Relaxed structures from a DFT study of interstitial Co in GaAl3P4 (P-43m)

They can include metastable forms and reference structures, such as a clean host or a free molecule. Learned potentials proposed many of the starting structures, and made any amorphous part.

A periodic cell (Al18CoGa6P24, charge +2, net moment 3 μB), relaxed in HSE06:
49
Lattice="-5.4726 -5.4726 5.4726 -5.4726 5.4726 5.4726 -5.4726 0 -10.9453" pbc="T T T"
P -6.875 1.355 -6.836
Al -8.216 -2.731 -5.569
Ga -5.414 0.06 -5.532
Al -8.231 2.737 -5.48
P -9.585 -4.11 -4.106
P -6.834 -1.366 -4.11
P -9.591 1.379 -4.116
P -4.107 1.358 -4.074
Al -10.952 2.737 -2.753
Al -11.049 -2.734 -2.744
Co -8.207 -2.745 -2.734
Al -2.723 -0.006 -2.725
Al -8.211 0.095 -2.735
Al -5.472 2.736 -2.722
P -9.587 -1.367 -1.364
P -12.31 1.357 -1.397
P -6.83 1.379 -1.355
P -9.587 4.069 -1.356
P -4.084 -1.356 -1.35
Ga -5.469 -0.001 0.006
Al -8.19 2.737 0.009
Al -8.206 -2.73 0.095
Ga -11.003 0.055 0.055
P -12.309 -1.402 1.356
P -6.83 -1.358 1.387
P -1.384 -1.373 1.379
P -9.549 1.356 1.36
P -4.11 1.372 1.364
P -6.845 4.101 1.38
Al -5.474 -2.74 2.736
Al -13.684 -0.095 2.738
Al -2.757 0.002 2.718
Al -10.844 2.74 2.742
Al -5.475 2.723 2.736
Al -8.193 0.003 2.751
P -6.849 -4.088 4.1
P -9.57 -1.371 4.089
P -4.119 -1.356 4.086
P -12.31 1.361 4.106
P -6.837 1.369 4.106
Ga -5.547 5.405 5.404
Al -8.223 -2.742 5.474
Ga -10.874 -0.068 5.54
Ga -5.479 0 5.465
Al -8.199 2.726 5.468
P -6.864 -1.357 6.822
P -9.573 1.383 6.845
Al -8.222 -0.005 8.197
P -9.575 -1.37 9.565

A periodic cell (Al18CoGa6P24, charge +1, net moment 2 μB), relaxed in HSE06 with forces of up to 0.10 eV/Å left:
49
Lattice="-5.4726 -5.4726 5.4726 -5.4726 5.4726 5.4726 -5.4726 0 -10.9453" pbc="T T T"
Al -8.185 -0.011 -8.183
P -9.581 -1.378 -6.825
P -6.826 1.374 -6.832
Ga -10.914 -5.455 -5.451
Al -8.198 -2.747 -5.453
Ga -5.456 0.001 -5.466
Al -8.164 2.763 -5.465
Ga -10.845 0.087 -5.373
P -9.545 -4.108 -4.082
P -12.285 -1.386 -4.112
P -6.835 -1.36 -4.102
P -12.294 4.11 -4.097
P -9.502 1.419 -4.041
Al -10.908 -2.749 -2.724
Al -5.475 -2.711 -2.718
Al -13.647 -0.014 -2.726
Al -8.166 -0.006 -2.697
Al -2.719 0.022 -2.724
Al -10.934 2.759 -2.708
P -15.028 -1.362 -1.356
P -9.551 -1.372 -1.352
P -4.078 -1.364 -1.358
P -12.304 1.374 -1.367
P -9.552 4.116 -1.358
P -6.806 1.377 -1.343
Al -8.195 -2.744 0.028
Ga -10.939 -0.004 -0.005
Ga -5.46 -0.014 0.018
Al -8.178 2.761 0.001
P -9.602 1.425 1.338
P -9.558 -4.11 1.378
P -12.279 -1.362 1.396
P -6.825 -1.376 1.425
P -4.124 1.329 1.432
P -6.819 4.114 1.392
Al -5.368 -2.812 2.674
Al -10.907 -2.747 2.743
Al -8.266 0.079 2.672
Al -13.65 0.005 2.758
Al -5.46 2.748 2.761
P -6.815 -4.061 4.118
P -9.513 -1.377 4.109
Co -6.792 -1.373 4.119
P -6.825 1.345 4.107
P -12.287 1.377 4.128
Ga -10.923 -0.014 5.47
Al -8.175 2.746 5.471
Al -8.258 -2.808 5.561
P -9.505 1.325 6.806

A periodic cell (Al18CoGa6P24, net moment 1 μB), relaxed in HSE06:
49
Lattice="-5.4726 -5.4726 5.4726 -5.4726 5.4726 5.4726 -5.4726 0 -10.9453" pbc="T T T"
Al -8.211 0.004 -8.204
P -6.834 1.372 -6.85
Al -8.218 -2.738 -5.493
Ga -5.456 0.001 -5.503
Al -8.207 2.734 -5.476
P -9.592 -4.117 -4.131
P -6.836 -1.36 -4.12
P -9.573 1.371 -4.107
P -4.119 1.369 -4.099
Al -10.952 -2.737 -2.756
Co -8.19 -2.749 -2.733
Al -5.495 -2.734 -2.723
Al -13.678 0 -2.737
Al -8.207 0 -2.736
Al -2.748 0.003 -2.739
Al -10.941 2.733 -2.739
Al -5.481 2.736 -2.73
P -9.585 -1.379 -1.367
P -4.112 -1.37 -1.375
P -12.311 1.367 -1.373
P -6.848 1.365 -1.368
P -9.567 4.104 -1.386
Al -8.195 -2.74 0.036
Ga -10.962 0.009 0.024
Ga -5.467 0.007 -0.005
Al -8.216 2.737 -0.003
P -12.32 -1.377 1.373
P -6.836 -1.351 1.371
P -1.383 -1.38 1.38
P -9.582 1.378 1.378
P -4.102 1.372 1.374
P -6.852 4.096 1.378
Al -5.477 -2.732 2.735
Al -13.678 0.016 2.733
Al -8.211 0.01 2.735
Al -5.475 2.73 2.74
P -6.847 -4.103 4.092
P -9.563 -1.379 4.095
P -4.108 -1.366 4.1
P -6.847 1.371 4.107
P -4.098 4.098 4.096
P -12.309 1.35 4.152
Al -8.206 -2.744 5.471
Ga -10.914 -0.04 5.495
Ga -5.472 0.002 5.473
Al -8.219 2.738 5.469
Ga -5.499 5.442 5.452
P -6.85 -1.366 6.831
P -9.573 1.374 6.849

A periodic cell (Al18CoGa6P24, charge -1), relaxed in HSE06:
49
Lattice="-5.4726 -5.4726 5.4726 -5.4726 5.4726 5.4726 -5.4726 0 -10.9453" pbc="T T T"
Al -8.173 -0.026 -8.224
P -9.542 -1.397 -6.858
P -6.801 1.352 -6.875
Al -8.183 -2.767 -5.463
Ga -10.917 -0.028 -5.499
Ga -5.439 -0.033 -5.515
Al -8.173 2.703 -5.494
P -9.566 -4.148 -4.16
P -12.272 -1.4 -4.122
P -6.807 -1.391 -4.137
P -9.546 1.334 -4.131
Al -10.87 -2.771 -2.771
Co -8.197 -2.828 -2.767
Al -8.181 -0.06 -2.768
Al -13.639 -0.021 -2.76
Al -2.722 -0.022 -2.771
Al -10.909 2.705 -2.76
Al -5.449 2.703 -2.77
P -15.008 -1.408 -1.407
P -9.549 -1.394 -1.393
P -4.087 -1.397 -1.405
P -6.817 1.334 -1.402
P -12.286 1.352 -1.389
P -9.536 4.085 -1.413
Al -8.18 -2.77 -0.063
Ga -10.922 -0.03 -0.023
Ga -5.447 -0.026 -0.031
Al -8.19 2.704 -0.038
P -9.549 -4.126 1.329
P -6.817 -1.399 1.329
P -4.068 1.338 1.343
P -9.56 1.352 1.344
P -12.294 -1.391 1.351
P -6.826 4.061 1.351
Al -5.443 -2.754 2.709
Al -13.65 0.015 2.701
Al -8.188 -0.027 2.693
Al -10.96 2.704 2.715
Al -5.443 2.699 2.709
P -6.817 -4.129 4.066
P -9.54 -1.408 4.07
P -12.269 1.327 4.099
P -6.822 1.338 4.073
Al -8.169 -2.763 5.45
Al -8.194 2.709 5.44
Ga -5.454 5.423 5.433
Ga -10.914 -0.05 5.456
P -9.547 1.343 6.822
P -6.822 4.062 6.819

A periodic cell (Al18CoGa6P24, charge +3, net moment 4 μB), relaxed in HSE06:
49
Lattice="-5.4726 -5.4726 5.4726 -5.4726 5.4726 5.4726 -5.4726 0 -10.9453" pbc="T T T"
P -6.854 -1.368 -9.555
P -6.889 1.349 -6.826
Al -8.215 -2.735 -5.585
Ga -5.404 0.072 -5.543
Al -8.237 2.737 -5.472
P -9.568 -4.093 -4.089
P -6.842 -1.382 -4.091
P -9.601 1.37 -4.121
P -4.114 1.352 -4.069
Al -10.949 2.734 -2.753
Al -11.064 -2.741 -2.732
Co -8.214 -2.724 -2.736
Al -2.72 -0.007 -2.723
Al -8.211 0.11 -2.74
Al -5.474 2.733 -2.72
P -6.853 -4.092 -1.381
P -15.04 -1.367 -1.375
P -9.58 -1.382 -1.378
P -4.086 -1.359 -1.353
P -12.31 1.352 -1.403
P -6.823 1.368 -1.352
P -9.592 4.07 -1.355
Ga -5.457 -0.002 0.01
Al -8.184 2.737 0.001
Al -8.204 -2.739 0.11
Ga -11.012 0.074 0.068
P -12.3 -1.402 1.354
P -6.826 -1.357 1.378
P -9.531 1.351 1.355
P -4.112 1.378 1.372
P -6.851 4.108 1.372
Al -5.475 -2.737 2.735
Al -13.681 -0.111 2.737
Al -2.765 -0.001 2.721
Al -10.831 2.731 2.732
Al -5.475 2.735 2.734
Al -8.184 0 2.752
P -6.847 -4.077 4.105
P -9.567 -1.37 4.081
P -4.124 -1.358 4.093
P -6.835 1.379 4.099
Ga -5.567 5.387 5.386
Al -8.228 -2.745 5.48
Ga -5.491 0 5.458
Al -8.193 2.727 5.465
Ga -10.852 -0.083 5.553
P -6.861 -1.358 6.824
P -9.575 1.395 6.841
Al -8.228 -0.006 8.194

A periodic cell (Al18CoGa6P24, charge +4, net moment 5 μB), relaxed in HSE06 with forces of up to 0.14 eV/Å left:
49
Lattice="-5.4726 -5.4726 5.4726 -5.4726 5.4726 5.4726 -5.4726 0 -10.9453" pbc="T T T"
P -6.851 -1.362 -9.546
P -6.897 1.343 -6.82
Al -8.22 -2.743 -5.609
Ga -5.382 0.092 -5.561
Al -8.244 2.739 -5.474
P -9.552 -4.087 -4.074
P -6.864 -1.409 -4.079
P -4.122 1.348 -4.053
P -9.602 1.364 -4.127
Al -11.096 -2.747 -2.751
Al -10.942 2.737 -2.763
Co -8.211 -2.71 -2.736
Al -2.718 -0.004 -2.71
Al -8.209 0.13 -2.738
Al -5.48 2.738 -2.711
P -6.873 -4.086 -1.397
P -15.033 -1.359 -1.38
P -9.558 -1.411 -1.391
P -12.303 1.352 -1.419
P -4.083 -1.355 -1.341
P -6.819 1.364 -1.345
P -9.593 4.062 -1.348
Ga -5.458 -0.002 0.017
Al -8.178 2.737 0.002
Al -8.201 -2.745 0.136
Ga -11.035 0.09 0.08
P -12.301 -1.41 1.348
P -9.527 1.345 1.35
P -6.823 -1.355 1.38
P -4.115 1.379 1.37
P -6.86 4.116 1.377
Al -5.475 -2.735 2.734
Al -13.683 -0.129 2.735
Al -2.772 0 2.716
Al -10.798 2.726 2.749
Al -5.476 2.733 2.735
Al -8.178 0.001 2.756
P -6.849 -4.062 4.108
P -9.569 -1.364 4.074
P -4.127 -1.358 4.09
P -6.834 1.378 4.102
Ga -5.596 5.369 5.359
Al -8.239 -2.739 5.481
Ga -5.49 -0.001 5.452
Al -8.18 2.734 5.465
Ga -10.821 -0.102 5.584
P -6.863 -1.354 6.812
P -9.57 1.411 6.839
Al -8.227 -0.005 8.181

A periodic cell (Al18CoGa6P24, charge +2, net moment 3 μB), relaxed in DD-RSH-CAM:
49
Lattice="-5.4726 -5.4726 5.4726 -5.4726 5.4726 5.4726 -5.4726 0 -10.9453" pbc="T T T"
P -6.879 1.358 -6.841
Al -8.221 -2.728 -5.581
Ga -5.409 0.066 -5.538
Al -8.231 2.738 -5.484
P -9.602 -4.125 -4.124
P -6.817 -1.354 -4.125
P -9.589 1.387 -4.115
P -4.105 1.362 -4.072
Al -10.954 2.74 -2.756
Al -11.06 -2.731 -2.746
Co -8.208 -2.743 -2.735
Al -2.724 -0.008 -2.732
Al -8.208 0.106 -2.737
Al -5.471 2.737 -2.722
P -9.602 -1.35 -1.35
P -12.31 1.364 -1.398
P -6.831 1.387 -1.354
P -9.585 4.062 -1.358
P -4.075 -1.353 -1.346
Ga -5.469 0.001 0.009
Al -8.19 2.739 0.013
Al -8.203 -2.729 0.106
Ga -11.011 0.059 0.062
P -12.314 -1.407 1.361
P -6.832 -1.356 1.396
P -1.39 -1.377 1.378
P -9.548 1.36 1.363
P -4.106 1.374 1.366
P -6.841 4.096 1.383
Al -5.475 -2.745 2.735
Al -13.686 -0.104 2.739
Al -2.756 0.002 2.716
Al -10.831 2.744 2.747
Al -5.476 2.717 2.735
Al -8.198 0.004 2.754
P -6.855 -4.091 4.091
P -9.561 -1.381 4.089
P -4.122 -1.355 4.076
P -12.292 1.345 4.123
P -6.842 1.37 4.104
P -4.103 4.094 4.085
Ga -5.552 5.399 5.397
Al -8.217 -2.747 5.473
Ga -10.865 -0.073 5.543
Ga -5.479 0.002 5.465
Al -8.202 2.721 5.471
P -6.87 -1.355 6.822
P -9.566 1.38 6.854
Al -8.219 -0.005 8.205

A periodic cell (Al18CoGa6P24, charge +1, net moment 2 μB), relaxed in DD-RSH-CAM with forces of up to 0.11 eV/Å left:
49
Lattice="-5.4726 -5.4726 5.4726 -5.4726 5.4726 5.4726 -5.4726 0 -10.9453" pbc="T T T"
Al -8.181 -0.011 -8.181
P -9.571 -1.381 -6.827
P -6.827 1.377 -6.834
Al -8.195 -2.747 -5.451
Ga -5.456 0.002 -5.466
Al -8.162 2.764 -5.464
Ga -10.912 -5.459 -5.45
Ga -10.84 0.091 -5.368
P -9.543 -4.105 -4.08
P -12.289 -1.388 -4.105
P -6.836 -1.361 -4.099
P -12.296 4.106 -4.093
P -9.495 1.426 -4.034
Al -10.908 -2.749 -2.722
Al -5.476 -2.71 -2.718
Al -13.646 -0.013 -2.723
Al -8.165 -0.006 -2.696
Al -2.72 0.019 -2.726
Al -10.933 2.761 -2.707
P -15.024 -1.366 -1.357
P -9.549 -1.373 -1.355
P -4.075 -1.368 -1.362
P -12.305 1.378 -1.369
P -9.549 4.115 -1.36
P -6.819 -4.093 -1.349
P -6.809 1.381 -1.346
Al -8.197 -2.744 0.025
Ga -10.94 -0.004 -0.006
Ga -5.46 -0.014 0.014
Al -8.178 2.762 0
P -9.603 1.431 1.337
P -9.555 -4.107 1.381
P -12.282 -1.363 1.399
P -6.827 -1.379 1.419
P -4.125 1.328 1.438
P -6.823 4.111 1.394
Al -5.365 -2.815 2.67
Al -10.909 -2.746 2.741
Al -8.27 0.082 2.667
Al -13.65 0.006 2.757
Al -5.46 2.75 2.762
P -6.817 -4.069 4.116
P -9.519 -1.379 4.107
Co -6.794 -1.375 4.117
P -6.828 1.352 4.105
Ga -10.927 -0.014 5.47
Al -8.175 2.748 5.472
Al -8.263 -2.812 5.564
P -9.5 1.324 6.805

A periodic cell (Al18CoGa6P24, net moment 1 μB), relaxed in DD-RSH-CAM:
49
Lattice="-5.4726 -5.4726 5.4726 -5.4726 5.4726 5.4726 -5.4726 0 -10.9453" pbc="T T T"
P -6.864 1.372 -6.854
Al -8.202 -2.724 -5.507
Ga -5.42 0.072 -5.525
Al -8.216 2.721 -5.469
P -6.804 -1.325 -4.15
P -9.599 -4.129 -4.117
P -9.585 1.369 -4.105
Al -10.981 -2.733 -2.726
Co -8.198 -2.739 -2.733
Al -8.209 0.042 -2.739
Al -2.73 -0.012 -2.731
Al -10.948 2.722 -2.737
Al -5.477 2.724 -2.734
P -4.098 -1.374 -1.369
P -12.337 1.372 -1.384
P -6.838 1.37 -1.366
P -9.577 4.077 -1.372
P -9.616 -1.326 -1.331
Al -8.222 -2.725 0.034
Ga -5.466 -0.007 0.001
Ga -10.996 0.072 0.048
Al -8.206 2.723 -0.006
P -9.562 -4.098 1.387
P -12.316 -1.396 1.366
P -6.84 -1.368 1.376
P -1.381 -1.382 1.382
P -9.557 1.374 1.382
P -4.101 1.371 1.372
P -6.852 4.088 1.378
Al -5.474 -2.729 2.735
Al -13.682 -0.057 2.735
Al -8.2 -0.008 2.746
Al -2.749 -0.007 2.726
Al -10.915 2.739 2.724
Al -5.475 2.734 2.736
P -6.854 -4.096 4.088
P -9.564 -1.385 4.093
P -4.109 -1.368 4.096
P -12.295 1.341 4.121
P -6.847 1.372 4.1
P -4.098 4.088 4.096
Ga -5.519 5.429 5.428
Al -8.211 -2.738 5.475
Ga -10.899 -0.046 5.516
Ga -5.483 -0.007 5.469
Al -8.209 2.739 5.47
P -6.853 -1.372 6.841
P -9.566 1.378 6.853
Al -8.222 -0.013 8.203

A periodic cell (Al18CoGa6P24, charge -1), relaxed in DD-RSH-CAM with forces of up to 0.14 eV/Å left:
49
Lattice="-5.4726 -5.4726 5.4726 -5.4726 5.4726 5.4726 -5.4726 0 -10.9453" pbc="T T T"
P -9.539 -1.388 -6.868
P -6.829 1.358 -6.882
Al -8.192 -2.778 -5.507
Ga -5.43 -0.005 -5.539
Al -8.188 2.698 -5.502
P -9.569 -4.17 -4.145
P -12.282 -1.383 -4.125
P -6.791 -1.378 -4.136
P -9.557 1.352 -4.134
Al -10.927 -2.776 -2.77
Co -8.183 -2.809 -2.76
Al -8.177 -0.002 -2.76
Al -2.715 -0.032 -2.767
Al -10.923 2.698 -2.767
P -9.55 -1.379 -1.372
P -4.062 -1.396 -1.396
P -6.808 1.35 -1.401
P -12.306 1.358 -1.406
P -9.547 4.054 -1.394
Al -8.168 -2.744 -0.019
Ga -10.958 -0.008 -0.013
Ga -5.445 -0.042 -0.036
Al -8.186 2.708 -0.031
P -9.541 -4.134 1.333
P -12.283 -1.423 1.345
P -9.546 1.333 1.341
P -4.067 1.346 1.336
P -6.803 -1.395 1.352
P -6.831 4.056 1.36
Al -10.911 -2.763 2.702
Al -5.428 -2.759 2.717
Al -13.645 -0.071 2.717
Al -8.182 -0.039 2.697
Al -2.708 -0.012 2.705
Al -10.902 2.726 2.709
Al -5.439 2.693 2.71
P -6.82 -4.118 4.061
P -9.528 -1.414 4.066
P -12.26 1.312 4.091
P -6.832 1.35 4.067
P -4.066 4.063 4.056
Ga -5.449 -0.004 5.435
Ga -5.478 5.423 5.41
Al -8.161 -2.764 5.458
Ga -10.899 -0.104 5.464
Al -8.187 2.702 5.452
P -9.556 1.34 6.815
P -6.828 4.061 6.822
Al -8.183 -0.009 8.181

A periodic cell (Al18CoGa6P24, charge -1, net moment 2 μB), relaxed in DD-RSH-CAM:
49
Lattice="-5.4726 -5.4726 5.4726 -5.4726 5.4726 5.4726 -5.4726 0 -10.9453" pbc="T T T"
P -6.831 1.358 -6.897
Ga -5.384 0.075 -5.571
Al -8.174 -2.755 -5.51
Al -8.178 2.691 -5.494
P -9.584 -4.179 -4.162
P -6.763 -1.331 -4.181
P -9.559 1.349 -4.138
Al -10.926 -2.76 -2.755
Co -8.185 -2.788 -2.767
Al -8.18 0.027 -2.77
Al -2.703 -0.045 -2.759
Al -10.915 2.694 -2.758
Al -5.444 2.688 -2.767
P -4.076 -1.397 -1.397
P -9.588 -1.328 -1.353
P -6.806 1.344 -1.393
P -12.317 1.359 -1.408
P -9.538 4.047 -1.398
Al -8.195 -2.756 -0.014
Ga -5.433 -0.035 -0.021
Ga -10.979 0.079 0.03
Al -8.182 2.682 -0.031
P -9.525 -4.118 1.35
P -12.28 -1.424 1.34
P -6.81 -1.396 1.345
P -4.057 1.336 1.345
P -9.534 1.352 1.369
P -6.828 4.054 1.359
Al -5.446 -2.755 2.705
Al -13.654 -0.076 2.702
Al -8.166 -0.041 2.719
Al -2.717 -0.048 2.701
Al -10.905 2.711 2.694
Al -5.444 2.705 2.702
P -6.821 -4.14 4.058
P -9.525 -1.417 4.066
P -4.083 -1.401 4.07
P -12.26 1.302 4.101
P -6.816 1.338 4.073
P -4.069 4.047 4.057
Al -8.172 -2.76 5.445
Ga -5.454 -0.043 5.439
Al -8.191 2.712 5.437
Ga -5.503 5.365 5.384
Ga -10.861 -0.101 5.5
P -6.82 -1.401 6.814
P -9.534 1.335 6.83
P -6.838 4.049 6.822
Al -8.191 -0.051 8.176

A periodic cell (Al18CoGa6P24, charge +3, net moment 2 μB), relaxed in DD-RSH-CAM:
49
Lattice="-5.4726 -5.4726 5.4726 -5.4726 5.4726 5.4726 -5.4726 0 -10.9453" pbc="T T T"
P -6.884 1.359 -6.84
Al -8.221 -2.744 -5.581
Ga -5.42 0.048 -5.536
Al -8.23 2.734 -5.482
P -9.601 -4.119 -4.123
P -6.82 -1.35 -4.118
P -9.593 1.391 -4.12
P -4.113 1.356 -4.072
Al -10.955 2.73 -2.753
Al -11.062 -2.743 -2.747
Co -8.211 -2.735 -2.736
Al -2.723 -0.007 -2.724
Al -8.208 0.102 -2.737
Al -5.467 2.732 -2.722
P -9.6 -1.353 -1.353
P -12.31 1.359 -1.399
P -6.828 1.393 -1.353
P -9.583 4.07 -1.363
P -4.077 -1.353 -1.348
Ga -5.467 -0.011 0.006
Al -8.189 2.736 0.01
Al -8.204 -2.745 0.109
Ga -11 0.05 0.058
P -12.308 -1.401 1.359
P -6.829 -1.356 1.389
P -1.384 -1.367 1.385
P -9.537 1.36 1.366
P -4.108 1.388 1.371
P -6.85 4.108 1.383
Al -5.474 -2.751 2.737
Al -13.681 -0.104 2.735
Al -2.762 -0.007 2.714
Al -10.832 2.73 2.745
Al -5.473 2.729 2.737
Al -8.187 -0.007 2.756
P -6.856 -4.082 4.096
P -9.564 -1.368 4.087
P -4.121 -1.354 4.081
P -12.292 1.352 4.122
P -6.842 1.388 4.101
Ga -5.545 5.406 5.407
Al -8.224 -2.749 5.468
Ga -10.873 -0.065 5.537
Ga -5.482 -0.01 5.463
Al -8.2 2.722 5.476
P -6.871 -1.354 6.821
P -9.565 1.391 6.852
Al -8.224 -0.008 8.197
P -9.571 -1.366 9.562

A periodic cell (Al18CoGa6P24, charge +4, net moment 5 μB), relaxed in DD-RSH-CAM:
49
Lattice="-5.4726 -5.4726 5.4726 -5.4726 5.4726 5.4726 -5.4726 0 -10.9453" pbc="T T T"
P -6.857 -1.369 -9.556
P -6.901 1.35 -6.835
Al -8.215 -2.736 -5.6
Ga -5.39 0.087 -5.563
Al -8.233 2.747 -5.484
P -9.609 -4.129 -4.118
P -6.829 -1.365 -4.111
P -4.115 1.35 -4.057
P -9.6 1.386 -4.124
Al -11.064 -2.742 -2.753
Al -10.956 2.733 -2.759
Co -8.208 -2.736 -2.74
Al -2.714 -0.007 -2.72
Al -8.204 0.113 -2.749
P -12.309 1.354 -1.402
P -9.585 4.064 -1.354
P -9.612 -1.368 -1.347
P -4.075 -1.348 -1.342
P -6.827 1.385 -1.35
Ga -5.462 -0.014 0.011
Al -8.18 2.732 0.017
Al -8.203 -2.735 0.106
Ga -11 0.055 0.055
P -12.311 -1.403 1.357
P -6.829 -1.358 1.394
P -9.539 1.351 1.366
P -4.115 1.387 1.373
P -6.851 4.105 1.386
Al -5.473 -2.757 2.735
Al -10.942 -2.729 2.748
Al -13.675 -0.106 2.733
Al -2.766 -0.01 2.708
Al -10.807 2.739 2.745
Al -5.462 2.725 2.748
Al -8.189 -0.006 2.756
P -6.855 -4.075 4.1
P -9.569 -1.366 4.095
P -4.128 -1.358 4.079
P -12.298 1.349 4.133
P -6.846 1.386 4.099
Ga -5.557 5.409 5.399
Al -8.233 -2.757 5.463
Ga -5.491 -0.013 5.453
Al -8.197 2.725 5.469
Ga -10.86 -0.065 5.556
P -6.873 -1.357 6.817
P -9.558 1.399 6.852
Al -8.221 -0.008 8.196
P -9.577 -1.358 9.563

A periodic cell (Al18CoGa6P24, charge +1, net moment 2 μB), relaxed in HSE06 with forces of up to 0.10 eV/Å left:
49
Lattice="-5.4726 -5.4726 5.4726 -5.4726 5.4726 5.4726 -5.4726 0 -10.9453" pbc="T T T"
P -6.835 -1.36 -9.575
Al -8.166 -0.006 -8.17
P -9.552 -1.372 -6.824
P -6.806 1.377 -6.815
Ga -5.46 -0.014 -5.454
Al -8.178 2.761 -5.471
Al -8.195 -2.744 -5.445
P -9.558 -4.11 -4.095
P -12.279 -1.362 -4.076
P -9.603 1.425 -4.135
P -6.825 -1.376 -4.047
P -4.124 1.329 -4.041
Al -8.266 0.079 -2.801
Al -10.907 -2.747 -2.73
Al -13.65 0.005 -2.715
Al -2.712 -0.011 -2.71
Al -10.947 2.762 -2.718
P -6.815 -4.061 -1.355
P -15.024 -1.357 -1.358
P -9.513 -1.377 -1.364
Co -6.792 -1.373 -1.354
P -4.108 -1.378 -1.353
P -6.825 1.345 -1.366
P -9.55 4.108 -1.358
P -12.287 1.377 -1.345
Ga -16.401 0.001 0.006
Ga -10.923 -0.014 -0.002
Al -8.175 2.746 -0.001
Al -8.258 -2.808 0.089
Ga -5.373 0.087 0.099
P -9.505 1.325 1.333
P -12.292 -1.358 1.392
P -6.813 -1.386 1.36
P -4.03 1.419 1.432
P -6.822 4.11 1.376
Al -5.436 -2.749 2.749
Al -13.664 0.022 2.748
Al -8.174 -0.014 2.747
Al -10.84 2.661 2.674
Al -10.932 -2.725 2.761
Al -5.461 2.759 2.764
P -6.826 -4.099 4.113
P -9.555 -1.362 4.117
P -6.831 1.374 4.106
Al -8.164 -2.709 5.481
Ga -10.914 0.018 5.494
Ga -5.466 -0.004 5.468
Al -8.198 2.726 5.493
P -9.545 1.364 6.863

A periodic cell (Al18CoGa6P24, charge +1, net moment 2 μB), relaxed in DD-RSH-CAM with forces of up to 0.11 eV/Å left:
49
Lattice="-5.4726 -5.4726 5.4726 -5.4726 5.4726 5.4726 -5.4726 0 -10.9453" pbc="T T T"
P -6.836 -1.361 -9.572
Al -8.165 -0.006 -8.169
P -9.549 -1.373 -6.827
P -6.809 1.381 -6.819
Ga -5.46 -0.014 -5.459
Al -8.178 2.762 -5.472
Al -8.197 -2.744 -5.448
P -9.555 -4.107 -4.092
P -12.282 -1.363 -4.074
P -6.827 -1.379 -4.054
P -9.604 1.431 -4.136
P -4.125 1.328 -4.035
Al -8.27 0.082 -2.806
Al -10.909 -2.746 -2.731
Al -13.65 0.006 -2.716
Al -2.709 -0.011 -2.709
Al -10.949 2.763 -2.718
P -6.817 -4.069 -1.357
P -15.022 -1.358 -1.36
P -9.519 -1.379 -1.366
Co -6.794 -1.375 -1.355
P -4.099 -1.381 -1.355
P -6.828 1.352 -1.368
P -9.548 4.105 -1.362
P -12.291 1.379 -1.349
Ga -16.401 0.002 0.007
Ga -10.927 -0.014 -0.003
Al -8.175 2.748 -0.001
Al -8.263 -2.812 0.091
Ga -5.368 0.091 0.104
P -9.5 1.324 1.332
P -12.295 -1.362 1.394
P -6.816 -1.388 1.368
P -4.022 1.426 1.439
P -6.823 4.106 1.38
Al -13.665 0.019 2.747
Al -10.838 2.657 2.67
Al -10.933 -2.723 2.762
Al -5.435 -2.749 2.75
Al -8.173 -0.013 2.75
Al -5.46 2.761 2.766
P -6.827 -4.095 4.111
P -9.551 -1.366 4.115
P -6.832 1.378 4.104
Al -8.162 -2.709 5.481
Ga -10.912 0.014 5.495
Ga -5.467 -0.004 5.467
Al -8.195 2.726 5.495
P -9.543 1.367 6.866
